First-principles data

At the r²SCAN+SOC + Boltzmann transport with a constant mean free path level, A15 Nb3Pt (Pm-3n) (r2SCAN structure) (remark: the same calculation in r2SCAN missed its lab check; the lattice has imaginary phonons at 295 K in one or more functionals; the mean Hall coefficient's sign depends on the scattering that is assumed) shows an ordinary weak-field Hall coefficient at 295 K (negative if electron-like) of 0.118 ×10⁻¹⁰ m³/C. At the r²SCAN+rVV10 level, the reaction Hf(NH3)* + NH3(g) → Hf(NH3)2* at a top Hf atom (originally bonded to 5 F and 1 O) on am-HfO2 with 6.7 F per nm² of surface (1.19 nm^2 surface supercell) (remark: not checked against measurements; a state may be metastable; one patch of a glass that a learned potential made; the surface is metastable, as it has a lower form) shows a reaction energy of the ligand's uptake of -0.67 eV. According to scalar-relativistic ωB97M-V, a pair of neutral Br and Nb atoms in vacuum (different orbitals for different spins, lowest state found) (remark: unlike r2SCAN's) has a net number of unpaired spins (0.3 Å apart) of 2, a net number of unpaired spins (1.3 Å apart) of 2, a net number of unpaired spins (1.4 Å apart) of 2, a net number of unpaired spins (1.5 Å apart) of 2, a net number of unpaired spins (1.6 Å apart) of 2 and a net number of unpaired spins (1.8 Å apart) of 2. At the HSE06 ΔSCF on r²SCAN+rVV10 geometries level, a C atom (bonded to 3 H and C; C-C 1.50 Å) of gaseous acetylacetone (enol) (Hacac) (isolated molecule) shows a core-level C 1s binding energy (from the vacuum level, calibrated to one measured line) of 290.94 eV and a core-level C 1s binding-energy shift (relative to C bonded to 4 H in gaseous CH4) of 0.10 eV. At the transition-state theory on rev-vdW-DF2//r²SCAN+rVV10 (no better than guessing on published processes) level, the initial uptake of bis(cyclopentadienyl)dihydridomolybdenum with no inhibitor on amorphous MoO3 with 4.1 OH per nm² (a model of molybdenum's native oxide) versus amorphous SiO2 with 4.1 OH per nm² (precursor at 10 Pa) (remark: this method missed its lab check on sticking probabilities; first steps on ideal surfaces, not a film's selectivity; one patch of a glass that a learned potential made; the limits are for a further step that takes 1 s or no time; the slab has a lower form; this approach missed its lab check on selectivity; uptake on SiO2 may be too high; uptake on oxidised Mo is rough) shows a lower limit of log10 of the uptake rate on oxidised Mo over that on SiO2 (150 °C) of -5.1, a lower limit of log10 of the uptake rate on oxidised Mo over that on SiO2 (250 °C) of -6.7, a lower limit of log10 of the uptake rate on oxidised Mo over that on SiO2 (350 °C) of -5.8, a upper limit of log10 of the uptake rate on oxidised Mo over that on SiO2 (150 °C) of 7.5, a upper limit of log10 of the uptake rate on oxidised Mo over that on SiO2 (250 °C) of 6.9 and a upper limit of log10 of the uptake rate on oxidised Mo over that on SiO2 (350 °C) of 6.3. At the DFT-r2SCAN level, slip on (11-20) with slip vector [0001] in B2Hf (P6/mmm) (glide plane in the 1.57 Å interlayer gap) (remark: not checked against measurements) shows a unstable stacking fault energy (also relaxed sideways) of 3468 mJ/m² and a fraction of the slip at the energy's maximum (also relaxed sideways) of 0.37. At the r²SCAN+rVV10 level, one NH3 molecule in methyl-terminated OSG (SiCOH) with Me/Si ≈ 0.67 (Si27C18O45H54 cell) (at the saddle point for passage through one cell's bottleneck, whose centre lies 1.74 Å from the closest atom of the undistorted glass network, closest approach 2.08 Å between H and H) (remark: the glass is a bond-switching model; a lower path may be missing; the top is approximate, as no saddle converged) shows a Bader charge of the molecule of 0.00 e, a longest bond length in the molecule of 1.021 Å, a largest displacement of an atom of the glass of 1.14 Å and a strain energy of the glass of 0.27 eV. At the PBE0-D3(BJ)//ωB97X-D3(BJ) level, the gas-phase dissociative ionization e⁻ + AlCl(NEtMe) → AlCl + NEtMe⁺ (rearranged) + 2 e⁻ (remark: not checked against measurements) shows a thermochemical threshold energy at 0 K of 7.18 eV. At the DFT-PBEsol level, non-polar orthorhombic Hf0.5Zr0.5O2 (space group Pbcn) co-doped with 12.5 cat.% Y and 12.5 cat.% Ta (zero pressure, one Hf12Zr12Y4Ta4O64 SQS) (remark: not checked against measurements) shows an energy relative to the polar Pca21 phase of 60.6 meV per formula unit. At the transition-state theory on r²SCAN+rVV10 level, one Ne atom in ZrO2 glass (single-cell bottleneck, center-to-nearest-atom distance 1.49 Å in the pristine glass, closest approach 2.19 Å between Ne and O) (remark: not checked against measurements; a learned potential made the glass; bonds of the glass change; uncertain by an order of magnitude or more; a real film may be far more permeable) shows a log10 of the permeability in mol/(m s Pa) (that cell's, dilute gas, 25 °C) of -67.0, a log10 of the permeability in mol/(m s Pa) (that cell's, dilute gas, 200 °C) of -47.3 and a log10 of the permeability in mol/(m s Pa) (that cell's, dilute gas, 400 °C) of -37.4. At the DFT-PBEsol level, perovskite SrTiO3 with 1 Ga for Ti and 1 Ta for Ti in 4 formula units (lowest arrangement found, stress-free, space group P4, pseudocubic axes a ≤ b ≤ c) (remark: the same calculation in PBEsol on the r2SCAN+rVV10 structure missed its lab check) shows an optical permittivity along a of 5.33, an optical permittivity along b of 5.33 and an optical permittivity along c of 5.34. At the r²SCAN-D4//ωB97X-D3(BJ) level, the gas-phase dissociative ionization e⁻ + MoOF4 → MoF4 + O⁺ + 2 e⁻ (remark: not checked against measurements) shows a thermochemical threshold energy at 0 K of 20.00 eV. At the transition-state theory on r²SCAN+rVV10 (no better than guessing on published processes) level, the initial uptake of MoO2Cl2 after the inhibitor acetylacetone (enol) (100 Pa; a full layer wherever it stays) on clean Cu(111) vs. amorphous HfO2 with 6.7 OH/nm² (precursor gas at 10 Pa) (remark: this method missed its lab check on sticking probabilities; first steps on ideal surfaces, not a film's selectivity; one patch of a glass that a learned potential made; this approach missed its lab check on selectivity; uptake on Cu(111) is rough; uptake on HfO2 is rough) shows a log10 of the uptake rate on Cu(111) over that on HfO2 (250 °C) of 6.8. According to a collision-limit estimate on CCSD(T)//PBE0-D3(BJ), the gas-phase reaction SnMe3(dmae) → SnMe3 + dmae (dmae: 2-dimethylaminoethoxo) (remark: not checked against measurements) has a log10 of an upper bound on the high-pressure rate constant in s⁻¹ (200 °C) of -20.3, a log10 of an upper bound on the high-pressure rate constant in s⁻¹ (300 °C) of -13.2 and a log10 of an upper bound on the high-pressure rate constant in s⁻¹ (400 °C) of -8.3. At the optB88-vdW//r²SCAN+rVV10 level, the reaction O-H* + InCp → O-In* + CpH (InCp = (cyclopentadienyl)indium) on a-Al2O3 with an OH site density of 7.2 sites/nm² (simulation cell cross-section 1.11 nm²) (remark: r2SCAN+rVV10 missed its lab check on barriers; one patch of a glass that a learned potential made; the slab has a lower form) shows a transition-state energy (relative to the separated reactants) of -0.28 eV. At the ωB97X-D3(BJ) level, gaseous H2CN (name: methaniminyl radical) shows a C-H bond length of 1.098 Å and a C-N distance of 1.239 Å. At the DFT-r2SCAN level, Mo-terminated A15 Mo3Si(110) with a flat, clean surface (cut with its top layer 0.86 Å above the next (Mo) layer, termination variant 1, primitive surface cell) (remark: not checked against measurements) shows a fraction of electrons reflected into another band of 0.37. At the HSE06 on r²SCAN geometries level, an O atom (neighbours Ga at 1.88 Å (which has 4 O), Zn at 1.91 Å (3 O), Zn at 1.99 Å (5 O); 3.06 Å from the defect) at an O vacancy (charge +1; the missing O was bonded to 1 In, 1 Ga and 1 Zn; nearest metals In at 1.9 Å, Zn at 2.0 Å, Ga at 2.6 Å, Ga at 3.7 Å and Ga at 3.9 Å) in a-In–Ga–Zn–O with cation ratio In:Ga:Zn = 1:2:1 (remark: a learned potential made the glass; this form is never the stable one in HSE06) shows a net s spin on the atom (in its PAW sphere) of 0.008 electrons and a net p spin on the atom (in its PAW sphere) of 0.100 electrons. According to r²SCAN ΔSCF on r²SCAN+rVV10 geometries, a C atom (in a molecule with no bond to the surface; bonded to H, N and C; one of 2 alike) of intact adsorbed pyridine on α-cristobalite SiO2(101) with 2.4 OSiMe3 and 2.4 OH per nm² (coverage 0.61 per nm²) (remark: its lab check passed, but had no case like this; one of several forms of this termination) has a core-level C 1s binding energy (from the vacuum level of the adsorbate-free surface, calibrated to one measured line) of 290.91 eV. According to CCSD(T)//ωB97X-D3(BJ), electron-impact dissociative attachment of NbH2 gas forming NbH and H⁻ (remark: not checked against measurements) has a thermochemical threshold energy at 0 K of 2.00 eV. At the harmonic transition-state theory on RPBE//rev-vdW-DF2 level, the cleavage of one H atom from adsorbed SiH2N(CH3)2 to form SiHN(CH3)2* and H* on the Sc/Si termination of ScSi(010) (axes chosen so that c < a < b) (remark: the program warned about an electronic state) shows a log10 of the forward rate constant in s⁻¹ (200 °C) of 8.1, a log10 of the forward rate constant in s⁻¹ (300 °C) of 8.8, a log10 of the forward rate constant in s⁻¹ (400 °C) of 9.3 and a log10 of the backward rate constant in s⁻¹ (300 °C, per site at unit coverages) of 8.0. According to DD-r²SCAN, the complex formed by an O vacancy and an O vacancy in N2OSi2 (Cmc21) (lowest-energy configuration for each charge state) (remark: the supercell may bias an open shell's anisotropy; not checked against measurements) has a lowest principal value of the elastic dipole (positive if it expands the crystal) (charge -1, Fermi level at the valence band top) of -33.7 eV, a middle principal value of the elastic dipole (positive if it expands the crystal) (charge -1, Fermi level at the valence band top) of -9.6 eV and a highest principal value of the elastic dipole (positive if it expands the crystal) (charge -1, Fermi level at the valence band top) of -1.6 eV. At the DD-RSH-CAM level, Ga on C's site in 4H-SiC (P63mc) (on the 2b site with 4 Si neighbours at a mean 1.88 Å) (remark: this method missed its lab check on levels) shows a zero phonon line (hole capture at charge -1) of 1.83 eV, a relaxation energy (hole capture at charge -1) of 0.37 eV, a mean phonon energy (hole capture at charge -1) of 82 meV, a lower bound on the Huang Rhys factor (hole capture at charge -1) of 4.5, a classical barrier to nonradiative capture (hole capture at charge -1) of 1.45 eV and an emission peak if radiative (hole capture at charge -1) of 1.46 eV. According to ωB97M-V//r²SCAN+rVV10, an inhibitor layer of trimethoxy(propyl)silane (bound by Si(nPr)(OMe)3 + H* → SiC5H13O2* + CH4O) on β-Si3N4(0001) with mixed OH/NH termination (6.0 and 6.0 groups per nm², respectively) (simulation cell cross-section 1.50 nm²) (remark: r2SCAN+rVV10 missed its lab check on layers' densities and losses; the slab has a lower form; this layer may not form) has a reaction energy per added molecule (from 0 to 0.7 per nm²) of -0.99 eV, a reaction energy per added molecule (from 0.7 to 1.3 per nm²) of -0.95 eV, a reaction energy per added molecule (from 1.3 to 2 per nm²) of -1.02 eV and a reaction energy per added molecule (from 2 to 2.7 per nm²) of -0.03 eV. According to DFT-HSE06, V_O defect in the interface region of a-SiO2 on a-InGaZnO4 (0.8 Å into the amorphous InGaZnO4 from interface 1, total charge 0, reaction: among the atoms of the O vacancy + H2, a step that breaks Ga-H, In-O, In-O, In-Si and O-H and forms Ga-H, In-O, In-O and Si-H) (remark: one path at one site in one model; not checked against measurements) has a reaction energy (final less initial state) of -0.20 eV. At the scalar-relativistic Hartree-Fock level, a pair of neutral Ba and Lu atoms in vacuum (b = 0 trajectory on the lowest electronic state found, as a function of relative translational energy) (remark: not checked against measurements) shows a distance of closest approach (at 1000 eV) of 0.748 Å and a distance of closest approach (at 3000 eV) of 0.551 Å. At the ωB97X-D3(BJ) level, gaseous SiMe2F(NHSiMe3) (name: fluorodimethyl(trimethylsilylamino)silane) shows a largest C-Si-N angle (at the central atom) of 111 degrees and a F-Si-N angle (at the central atom) of 110 degrees. At the rev-vdW-DF2 level, CH3CH2C* dissociation to CH3CHC* + H* on the CoSi(100) surface exposing both Co and Si shows a C-H distance in the transition state (breaking bond) of 1.67 Å, a magnitude of the transition state's imaginary frequency (rigid slab) of 626 cm-1, a net Bader charge on the adsorbate in the transition state of -1.51 e and a zero-point correction to the forward barrier of -0.12 eV. According to DFT-r2SCAN, Mg-doped wurtzite ZnO with Mg on 8.33% of cation sites (zero stress, single Zn44Mg4O48 SQS, monodomain state) (remark: not checked against measurements) has an elastic constant C11 of 209 GPa, an elastic constant C12 of 126 GPa, an elastic constant C13 of 111 GPa, an elastic constant C33 of 216 GPa and an elastic constant C44 of 39 GPa. According to a collision-limit estimate on PBE0-D3(BJ), the gas-phase reaction TaH3 → TaH2 + H (remark: not checked against measurements; spin-orbit coupling is treated only roughly) has a log10 of an upper bound on the high-pressure rate constant in s⁻¹ (200 °C) of -16.7, a log10 of an upper bound on the high-pressure rate constant in s⁻¹ (300 °C) of -10.9 and a log10 of an upper bound on the high-pressure rate constant in s⁻¹ (400 °C) of -6.9. At the CCSD(T)//ωB97X-D3(BJ) level, the reaction Ru(CO)(g) + e⁻ → Ru⁺(g) + CO(g) + 2e⁻ (remark: not checked against measurements; a large triples correction; an atom's spin-orbit lowering may be too small) shows a thermochemical threshold energy at 0 K of 9.14 eV. At the RPBE//rev-vdW-DF2 level, the reaction Ru(CH2CHCHCH2)(PhEt)(g) + H2(g) → Ru(s) + PhEt(g) + 2 C2H4(g) (PhEt: ethylbenzene) (remark: this method missed its lab check, putting depositions too far uphill) shows an electronic reaction energy of -1.29 eV, a reaction free energy with each gas at 1 bar (200 °C) of -2.24 eV, a reaction free energy with each gas at 1 bar (300 °C) of -2.46 eV and a reaction free energy with each gas at 1 bar (400 °C) of -2.67 eV.